DFT results

compound  symmetry  method  mixing enthalpy with respect to Fm-3m Ni2MnSn and Fm-3m Ni2MgSn [meV/atom]
Ni4MgMnSn2  P4/mmm  SevenNet-0 (machine-learned potential)  -5.319